DFT results

Calculations on a monoclinic Ga6AuAg2Li3O12(001) slab (C2/m, No. 12) with DFT-r2SCAN yield a surface energy σ of 1.1 J m-2. With DFT-r2SCAN, we obtain for orthorhombic Pt2Ti (Immm, No. 71) a mass density of 15.90 g cm⁻³, a cohesive energy (E_coh) of 6.29 eV per atom and a total DOS at the Fermi energy of 0.568 per eV per atom.